Calculated properties

indium gallium zinc oxide in P2/m, Li incorporated on the Zn sublattice adjacent to N incorporated on the O sublattice, Ga and Zn ordered in rows, charge +1, spin 1/2, on the O site with 2 Ga and 2 Zn at a mean 2.03 Å, about C1 symmetry, nucleus: O with 2 Ga at 1.89 to 1.90 Å, 1 Li at 2.00 Å and 1 Zn at 2.21 Å, 3.35 Å from the atom with the most spin / HSE06 (remark: this charge is never the stable one) / ¹⁷O principal hyperfine coupling constant (smallest in magnitude): -3.68 MHz / intermediate-magnitude principal value of the ¹⁷O hyperfine tensor: -3.71 MHz / ¹⁷O HFC principal value Aii (greatest in magnitude): -11.4 MHz / core-polarization contribution to the ¹⁷O isotropic hyperfine coupling constant: 2.03 MHz